Computed values

At the r2SCAN ΔSCF level, a Hf atom (bonded to 6 O at 1.96 to 2.23 Å; 3.0 Å into the monoclinic HfO2(010) from the electrode's outer plane) in a stack of TiN(001)/m-HfO2(010)/TiN(001) stack with 7.5 extra O atoms per nm² (remark: atoms' shifts narrowly missed their lab check; one small model of the interface; the oxide's binding energies are probably too high) shows a difference of the Hf 4f binding energy from that of gaseous HfF4 (the solid's counted from the Fermi level, and the gas's from the vacuum level) of -8.92 eV.